formula  space group  system  functional  remark  result
Al2GeTe  I-42d  (110) surface, 19.0 Å film  PET-OMat-S (machine-learned potential)  -  surface energy 0.54 J/m^2
Mg₃Y₃Rh₂Zn (10-10)  P-62m  12.8 Å film  HSE06  doubtful  density of states within about 0.2 eV of the Fermi energy 0.660 states/eV per atom
Cs₂AgAuCl₂Br₄ (100)  I4/mmm  3.8 Å film  HSE06  -  calculated bandgap energy 2.22 eV
MgRh₆Si₄  P-6m2  neutral Rh vacancy (VRh) (4-fold site), 33-atom cell, from the pure elements  PBEsol  -  defect formation enthalpy ΔHf 1.90 eV
La₃Pt₄Ge₄  Immm  neutral Ge vacancy (VGe) (3-fold site), 33-atom cell  PBEsol  -  density of states within about 0.4 eV of the Fermi energy 0.680 states/eV per atom
Cu2GaAsSe4  I-42m  -  PBEsol  -  lowest zone-center optical phonon frequency (negative if imaginary) 42.99 cm^-1
RuIr₃O₈  Immm  neutral Ru-on-Ir antisite (RuIr) (site 2 of 2), 24-atom cell  r2SCAN  -  mean radial shift ⟨Δr⟩ of the defect's first neighbours (negative if inward) -0.013 Å; largest displacement magnitude among host-lattice atoms 0.018 Å
Ba₆Ni₅O₁₅  R32  neutral Ni vacancy (VNi) (site 1 of 3), 26-atom cell  r2SCAN  -  net magnetic moment of the simulation cell (spin only) 1.998 μ_B; maximum local spin moment 0.261 μ_B
BaZn2Sb2  P-3m1  (11-20) surface, 6.8 Å film  r²SCAN+D3(BJ)-ATM  -  surface energy 0.54 J/m^2
K2TiRuO6  Fm-3m  -  r2SCAN  -  density of states within about 0.4 eV of the Fermi energy 0.425 states/eV per atom
MnFe2Ge  Fm-3m  (110) surface, 7.9 Å film  SevenNet-l3i5 (machine-learned potential)  -  surface energy 1.46 J/m^2
BaY₂S₃  P-3m1  -  MACE-MPA-0 (machine-learned potential)  without LO-TO splitting  highest-frequency Γ mode without LO–TO splitting 263 cm^-1